Computed values

compound  symmetry  case  functional  remark  result
O vacancy decorated with 2 F atoms near the amorphous HfO2/amorphous InGa3Zn2O8 interface  -  0.1 Å into the amorphous HfO2 from interface 2  hybrid DFT (HSE06)  one site in one model; not checked against measurements  binding energy (positive if bound) relative to 2 free F atoms (charge 0 before and after) 9.70 eV
amorphous indium zinc oxide with an atomic In:Zn ratio of 1:2  -  Zn atom (bonded to 4 O at 1.92 to 2.11 Å) (the higher in coupling of 2 such), defect-free, quenched sample 1  HSE06 on r²SCAN geometries  such values missed their lab check; a learned potential made the glass  quadrupole coupling C_Q of ⁶⁷Zn 17.7 MHz
dinickel silicide (Ni2Si)  Pnma  Al_Ni, the 4c Ni site whose nearest neighbor is Si at 2.32 Å  RPBE  not checked against measurements  formation energy relative to that of Al's most stable site (extreme Ni-rich limit, where a native defect costs no energy) 2.27 eV; formation energy relative to that of Al's most stable site (extreme Si-rich limit, where a native defect costs no energy) 0.00 eV; formation energy relative to that of Al's most stable site (chemical potentials midway between their two extremes) 0.73 eV
bare Cu(111)  -  reaction EtOH → C2H5O* + H* (by C-H scission; EtOH = ethanol), 0.88 nm² cell  RPBE//r²SCAN+rVV10  not checked against measurements  reaction energy (from the separated reactants to the adsorbed products, with the surface annealed) 1.44 eV
crystalline InGaZnO4 (R3m) at a substitutional Ti doping level of 3.1×10²¹/cm³ (Ga-site fraction 25%)  -  crystal with Ga and Zn in separate layers, periodic array of neutral dopants, at the undoped r2SCAN lattice, no spin-orbit coupling  LAK on r²SCAN geometries  not checked against measurements; dopant states pin the Fermi level, so the carrier count is an estimate  share of the conduction band edge on Ti 1.4 %; spin splitting of the conduction band edge (minority minus majority) 0.009 eV
diamond cubic elemental silicon  Fd-3m  Mn_i, charge 0, spin 3/2, about C3v symmetry, nucleus: Si with 4 Si at 2.32 to 2.35 Å, 4.8 Å from the atom with the most spin  hybrid DFT (HSE06)  the isotropic part lacks core polarization  isotropic ²⁹Si hyperfine coupling a -7.71 MHz; axial ²⁹Si hyperfine coupling b (A∥ = a + 2b) -1.00 MHz
neutral loss of OH on electron ionization of gaseous WO2(OH) (products: WO2⁺ + OH + 2 e⁻)  -  -  PBE0-D3(BJ)//ωB97X-D3(BJ)  not checked against measurements  thermochemical threshold energy at 0 K 13.99 eV
V_O defect in amorphous In-Ga-Zn oxide, In/Ga/Zn = 2/1/3  -  mean over O sites bonded to 1 In + 2 Ga + 1 Zn  DFT (r2SCAN)  a learned potential made the glass; not checked against measurements  energy relative to the average O site (charge +2) -0.02 eV